Calculated properties

tri-alpha-PbO2-type ZnTa₂O₆, (010) surface by r2SCAN → surface energy γ 1.10 J m⁻²
RhF₃ (R3̄c), (101̄1) surface by r2SCAN → surface energy γ 1.28 J m⁻²
Pb₃Ge₂Se₆ (R3̄c), (112̄3) surface by r2SCAN → surface energy γ 0.21 J m⁻²
Mg3GeN (Pm-3m), (111) surface by r2SCAN → surface energy γ 1.09 J m⁻²
NaCuO₂ (P2₁/c), (101) surface by r2SCAN+U+rVV10 → surface energy γ 1.06 J m⁻²
TaZnGa2 (P4/mmm), (111) surface by PBEsol → surface energy γ 0.76 J m⁻²
Ruddlesden-Popper Sr₃Fe₂O₆ (I4/mmm), (100) surface by r2SCAN+U → surface energy γ 0.96 J m⁻²
CsCuAu₄ (Cmmm), (221) surface by r2SCAN → surface energy γ 0.57 J m⁻²